{"compound": "HfSnSe₃", "space_group": "P2₁/m", "system": "two-dimensional structure, 2L", "method": "r2SCAN+rVV10", "electron affinity χ [eV]": 4.80}
{"compound": "ordered Mg₀.₅Hg₀.₅Se(110) surface", "space_group": "I-42d", "system": "film thickness 4.2 Å", "method": "HSE06", "ionisation energy [eV]": 6.40}
{"compound": "BaTiO3", "space_group": "C2/c", "system": "(010) surface, 10.8 Å film", "method": "HSE06", "γ_surf [J/m2]": 0.54}
{"compound": "In₄AgNi", "space_group": "P4/mmm", "system": "neutral antisite In on the Ni sublattice, vs. pure elements, 24 atoms/cell", "method": "PBEsol", "remark": "doubtful: the cell, or its vacuum, may be too small for this result", "ΔEf [eV]": 1.08}
{"compound": "Nb₂HfSb(001) surface", "space_group": "Cmcm", "system": "film thickness 3.6 Å", "method": "AM05", "computed band gap Eg [eV]": 0.00}
{"compound": "TaTi2O6", "space_group": "P-31m", "method": "PBEsol", "polycrystalline transverse sound velocity [km s⁻¹]": 4.097, "Debye temperature from elastic constants [K]": 621.8}
{"compound": "Ni₄TaP₂(001) surface", "space_group": "P4₂/mnm", "system": "film thickness 5.2 Å", "method": "GAM", "remark": "doubtful: it includes the strain energy of another functional's geometry", "γ_surf [J/m2]": 2.11}
{"compound": "Al₂Ga₂N₃P(11-20) surface", "space_group": "R3m", "system": "film thickness 4.9 Å", "method": "r2SCAN", "computed band gap Eg [eV]": 1.18}
{"compound": "La2ScFeO6", "space_group": "P-1", "system": "neutral La vacancy, 30-atom cell, from the pure elements", "method": "HSE06", "remark": "not the ground state; doubtful: it includes the strain energy of another functional's geometry", "ΔEf [eV]": 11.76}
{"compound": "Fe₈VHf₃", "space_group": "R3m", "system": "neutral antisite vanadium on the Hf sublattice (next to 12 Fe and 4 Hf), vs. pure elements, 36 atoms/cell", "method": "r2SCAN", "remark": "doubtful", "ΔEf [eV]": 0.90}
{"compound": "YLa₄Se₅", "space_group": "I4/mmm", "system": "substitutional Cl impurity at the Se site (next to 6 La), substitution level 1/25", "method": "PBEsol", "D(E) averaged from about 0.4 eV below to about 0.4 eV above EF [states/eV per atom]": 0.579}
{"compound": "Ca₂PbSrBa₄Se₆S₂", "space_group": "P1", "method": "PET-MAD-S 1.6 (machine-learned potential)", "polycrystalline transverse sound velocity [km s⁻¹]": 2.396, "Debye temperature from elastic constants [K]": 251.1}
{"compound": "CdBaOPo(11-20) surface", "space_group": "P6₃mc", "system": "film thickness 11.1 Å", "method": "r2SCAN", "ionisation energy [eV]": 4.62}
{"compound": "IrFe₃(100) surface", "space_group": "Pmmn", "system": "film thickness 8.0 Å", "method": "MS-PBEl", "magnetic moment [μ_B/atom]": 1.51}
{"compound": "ordered In₀.₅Al₀.₅P₀.₇₅Sb₀.₁₂₅As₀.₁₂₅", "space_group": "Cm", "method": "r2SCAN", "mean interatomic distance between antimony and its 4 nearest neighbouring atoms [angstrom]": 2.673, "mean interatomic distance between arsenic and its 4 nearest neighbouring atoms [angstrom]": 2.543}
{"compound": "InAlAsSb", "space_group": "R3m", "system": "neutral In vacancy (next to 1 As and 3 Sb), 32-atom cell, from the pure elements", "method": "r2SCAN", "remark": "doubtful", "ΔEf [eV]": 2.11}
{"compound": "GdNiO₃ (gadolinium nickelate)", "space_group": "R-3c", "system": "substitutional Ti impurity at the Gd site, substitution level 1/8", "method": "r2SCAN", "remark": "doubtful", "D(E) averaged from about 0.4 eV below to about 0.4 eV above EF [states/eV per atom]": 0.127}
{"compound": "Ga₄PtY", "space_group": "Cmcm", "method": "r2SCAN+SOC", "D(E) averaged from about 0.4 eV below to about 0.4 eV above EF [states/eV per atom]": 0.258}
{"compound": "Cd₆MgSe₆Te", "space_group": "R3m", "method": "HSE06", "computed largest eigenvalue gap in the neighborhood of the Fermi level [eV]": 1.413, "computed E_LUMO − E_HOMO [eV]": 1.413}
{"compound": "Mo₂WTa(010) surface", "space_group": "Imm2", "system": "film thickness 9.0 Å", "method": "TM", "remark": "doubtful: it includes the strain energy of another functional's geometry", "γ_surf [J/m2]": 3.43}
{"compound": "GaCoFeSi", "space_group": "F-43m", "system": "neutral antisite Ga on the Fe sublattice, vs. pure elements, 32 atoms/cell", "method": "PBEsol", "ΔEf [eV]": 2.82}
{"compound": "PtHfSr", "space_group": "P4/nmm", "system": "substitutional Sc impurity at the Hf site, substitution level 1/8", "method": "HSE06", "D(E) averaged from about 0.4 eV below to about 0.4 eV above EF [states/eV per atom]": 0.756}
{"compound": "La2CoAlO6", "space_group": "R-3", "system": "(11-20) surface, 8.0 Å film", "method": "HISS", "remark": "doubtful: it includes the strain energy of another functional's geometry", "γ_surf [J/m2]": 1.57}
{"compound": "ordered Ga₀.₃₇₅Al₀.₆₂₅P", "space_group": "Amm2", "system": "substitutional Si impurity at the Ga site (site 2 of 2), substitution level 1/6", "method": "PBEsol", "remark": "doubtful", "substitution energy [eV]": 1.13}